low-density non-crystalline InGaZnO$_4$ (mass density 5.53 g/cm³), O atom (bonded to 3 In and 1 Zn; 2.65 Å from the defect) at an O vacancy holding one H (charge +1; as H on metal; the missing O was bonded to 3 In and 1 Zn; nearest metals In at 1.8 Å, In at 2.5 Å, In at 2.8 Å, In at 2.9 Å and Zn at 3.0 Å)
functional: LAK on r2SCAN geometries
remark: such values missed their lab check; a learned potential made the glass; the sign means little, as η is near 1
C_Q(¹⁷O): -2.88 MHz